- wurtzite BeO (space group P63mc), P on Be's site, charge +1, no free-carrier scattering, 1e20 defects/cm³: r2SCAN + T-matrix and Boltzmann transport (remark: this method missed its lab check on dopants that give free carriers) mean phonon-defect scattering rate from the mass change alone (3 THz) 0.34 ns⁻¹, mean phonon-defect scattering rate from the mass change alone (4 THz) 1.3 ns⁻¹, mean phonon-defect scattering rate from the mass change alone (6 THz) 12 ns⁻¹, mean phonon-defect scattering rate from the mass change alone (8 THz) 90 ns⁻¹, mean phonon-defect scattering rate from the mass change alone (12 THz) 53 ns⁻¹, mean phonon-defect scattering rate from the mass change alone (16 THz) 76 ns⁻¹
- wurtzite AlN, Mo(Al) center, charge -1, 4 unpaired electrons, no free-carrier scattering, 1e20 defects/cm³: PBEsol (partly with r2SCAN force constants) + T-matrix and Boltzmann transport (remark: the same calculation in r2SCAN missed its lab check on dopants that give free carriers; leaves out scattering by the defect's spin or reorientation; rough, as an atom is too loosely held to be harmonic; rough, as its distortion may be an artifact of one k-point) mean phonon-defect scattering rate from the mass change alone (2 THz) 1.2 ns⁻¹, mean phonon-defect scattering rate from the mass change alone (3 THz) 9.4 ns⁻¹, mean phonon-defect scattering rate from the mass change alone (4 THz) 69 ns⁻¹, mean phonon-defect scattering rate from the mass change alone (6 THz) 140 ns⁻¹, mean phonon-defect scattering rate from the mass change alone (8 THz) 64 ns⁻¹, mean phonon-defect scattering rate from the mass change alone (12 THz) 60 ns⁻¹
- 4H-SiC, La(C) center, 4H polytype, hexagonal (h) C site, charge +2, 1 unpaired electron, La relaxed off the site, no free-carrier scattering, 1e20 defects/cm³: r2SCAN + T-matrix and Boltzmann transport (remark: this method missed its lab check on dopants that give free carriers; leaves out scattering by the defect's spin or reorientation) mean phonon-defect scattering rate from the mass change alone (2 THz) 2.0 ns⁻¹, mean phonon-defect scattering rate from the mass change alone (3 THz) 18 ns⁻¹, mean phonon-defect scattering rate from the mass change alone (4 THz) 170 ns⁻¹, mean phonon-defect scattering rate from the mass change alone (6 THz) 230 ns⁻¹, mean phonon-defect scattering rate from the mass change alone (8 THz) 72 ns⁻¹, mean phonon-defect scattering rate from the mass change alone (12 THz) 77 ns⁻¹
- wurtzite GaN (space group P63mc), Nb on Ga's site, charge +1, 1 unpaired electron, no free-carrier scattering, 1e20 defects/cm³: HSE06 (partly with r2SCAN force constants) + T-matrix and Boltzmann transport (remark: the same calculation in r2SCAN missed its lab check on dopants that give free carriers; leaves out scattering by the defect's spin or reorientation; from a small supercell, whose images affect the defect strongly) mean phonon-defect scattering rate from the mass change alone (1 THz) 0.0049 ns⁻¹, mean phonon-defect scattering rate from the mass change alone (1.5 THz) 0.027 ns⁻¹, mean phonon-defect scattering rate from the mass change alone (2 THz) 0.095 ns⁻¹, mean phonon-defect scattering rate from the mass change alone (3 THz) 0.71 ns⁻¹, mean phonon-defect scattering rate from the mass change alone (4 THz) 5.3 ns⁻¹, mean phonon-defect scattering rate from the mass change alone (6 THz) 9.7 ns⁻¹
- wurtzite ZnO (space group P63mc), Ce(Zn) center, charge +2, no free-carrier scattering, 1e20 defects/cm³: r2SCAN + T-matrix and Boltzmann transport (remark: this method missed its lab check on dopants that give free carriers) mean phonon-defect scattering rate from the mass change alone (1.5 THz) 2.1 ns⁻¹, mean phonon-defect scattering rate from the mass change alone (2 THz) 13 ns⁻¹, mean phonon-defect scattering rate from the mass change alone (3 THz) 27 ns⁻¹, mean phonon-defect scattering rate from the mass change alone (4 THz) 20 ns⁻¹